- OH-terminated m-ZrO$_{2}$(-111) (4.5 bridging OH nm⁻²), surface Zr atom (bonded to 6 O, and to Br of the adsorbate; 1.6 Å below the adsorbate-free surface's top heavy atom) beside intact adsorbed HBr, coverage 0.75 per nm²: r2SCAN ΔSCF on r2SCAN+rVV10 geometries (remark: its lab check passed, but had no case like this; at best metastable, as a reacted form is lower; less sure for a transition metal in a compound) Zr 3d5/2 CLS relative to the substrate component -0.22 eV, initial-state contribution to the substrate-referenced zirconium 3d5/2 binding-energy shift -0.31 eV, core-hole screening contribution to the Zr 3d5/2 BE shift relative to the substrate signal 0.09 eV